r2SCAN-L run on Cd5 Ni4 Pd2 Zn1 [I4/mmm] finished: mean density of states in a window of roughly ±0.4 eV centred on EF = 0.433 states/eV per atom
mBEEF run on GeSe [P-1] finished: mean density of states in a window of roughly ±0.4 eV centred on EF = 0.088 states/eV per atom
r²SCAN run on La2 O3 Y1 [C2/m] finished: mean density of states in a window of roughly ±0.4 eV centred on EF = 0.407 states/eV per atom
r²SCAN run on Cr5 Cu1 [P2/m] finished: mean density of states in a window of roughly ±0.4 eV centred on EF = 0.899 states/eV per atom
r²SCAN run on sudovikovite (platinum diselenide) finished: mean density of states in a window of roughly ±0.4 eV centred on EF = 0.184 states/eV per atom
r²SCAN run on Fe3 N2 [I4/mmm] (remark: not the ground state; doubtful: the cells may be in different spin or electronic states, so their differences needn't come from the stated change) finished: mean density of states in a window of roughly ±0.4 eV centred on EF = 0.873 states/eV per atom, largest atomic spin magnetic moment = 3.106 μ_B
LDA run on C6 Nb5 V1 [P-3m1] finished: mean density of states in a window of roughly ±0.4 eV centred on EF = 0.413 states/eV per atom
OFR2 run on Al1 Ga1 Y1 Zn2 [F222] finished: mean density of states in a window of roughly ±0.4 eV centred on EF = 0.243 states/eV per atom
rVV10 run on Mo3 Ta1 Ti2 [Pm] finished: mean density of states in a window of roughly ±0.4 eV centred on EF = 0.931 states/eV per atom
HISS run on Al1 Ga1 Ir4 Si2 Sr4 [I4mm] finished: mean density of states in a window of roughly ±0.4 eV centred on EF = 0.407 states/eV per atom, highest Γ-point phonon frequency of the simulation cell = 395.7 cm^-1
LDA run on La2ScRhZn2 [I4/mmm] finished: mean density of states in a window of roughly ±0.4 eV centred on EF = 0.907 states/eV per atom
r²SCAN run on Au1 Pt2 [C2/m] finished: mean density of states in a window of roughly ±0.4 eV centred on EF = 1.147 states/eV per atom
GGA-PBEsol run on Co2 Pd1 Pt1 [P4/mmm] finished: mean density of states in a window of roughly ±0.4 eV centred on EF = 1.183 states/eV per atom, degree of spin polarisation around EF = -63.29 %, highest Γ-point phonon frequency of the simulation cell = 263.9 cm^-1, largest atomic spin magnetic moment = 1.885 μ_B
HSEsol run on Bi4PdRh [P2/m] finished: mean density of states in a window of roughly ±0.4 eV centred on EF = 0.224 states/eV per atom
HSE run on CrB-type strontium monosilicide finished: mean density of states in a window of roughly ±0.4 eV centred on EF = 0.279 states/eV per atom
GGA-PBEsol run on Ta2MoCu6Al3 [Cmmm] finished: mean density of states in a window of roughly ±0.4 eV centred on EF = 0.412 states/eV per atom, polycrystalline shear modulus in the Voigt-Reuss-Hill approximation = 82.37 GPa, Young's modulus (Voigt–Reuss–Hill average) = 213.3 GPa, highest Γ-point phonon frequency of the simulation cell = 357.6 cm^-1, ΔH_mix relative to TaCu2Al (P4/mmm) and MoCu2Al (P4/mmm) = -21.15 meV/atom, Poisson's ratio (Hill) = 0.295
HSE run on Ga1 Hf1 V1 [P4/nmm] finished: mean density of states in a window of roughly ±0.4 eV centred on EF = 0.568 states/eV per atom
WC run on Hf4 N4 Ti1 Zr1 [P2/m] finished: mean density of states in a window of roughly ±0.4 eV centred on EF = 0.485 states/eV per atom
r²SCAN run on Ag2 Cu1 O1 [C2/m] finished: mean density of states in a window of roughly ±0.4 eV centred on EF = 0.275 states/eV per atom, highest Γ-point phonon frequency of the simulation cell = 433.6 cm^-1, ΔH_mix relative to Ag3O (P-31m) and Cu3O (P-31m) = 11.87 meV/atom
GGA-PBEsol run on Ag2 Br4 Fe1 [Cmmm] finished: mean density of states in a window of roughly ±0.4 eV centred on EF = 0.464 states/eV per atom, degree of spin polarisation around EF = -97.68 %, largest atomic spin magnetic moment = 3.490 μ_B
HSE run on Ta1 Ti1 W8 [P-1] finished: mean density of states in a window of roughly ±0.4 eV centred on EF = 0.406 states/eV per atom, highest Γ-point phonon frequency of the simulation cell = 320.2 cm^-1, ΔH_mix relative to TiW4 (C2/m) and TaW4 (C2/m) = 0.296 meV/atom
GGA-PBEsol run on Ge1 Hf1 La1 [Fmmm] finished: mean density of states in a window of roughly ±0.4 eV centred on EF = 1.182 states/eV per atom, highest Γ-point phonon frequency of the simulation cell = 189.8 cm^-1
r²SCAN run on Ca1 Ga2 Pd1 Sn1 [Fmm2] finished: mean density of states in a window of roughly ±0.4 eV centred on EF = 0.323 states/eV per atom
HSE run on Ag1 Au3 P2 Sb2 Sr4 [Imm2] finished: mean density of states in a window of roughly ±0.4 eV centred on EF = 0.066 states/eV per atom, ΔH_mix relative to Sr2Ag2PSb (P-6m2) and Sr2Au2PSb (P-6m2) = 6.697 meV/atom